DFT results

1. TaRu3C(100) (Pm-3m), alternate slab termination: GGA-PBEsol electron work function 3.9 eV
2. Nb6SnSb(211) (Pm-3): r²SCAN electron work function 3.9 eV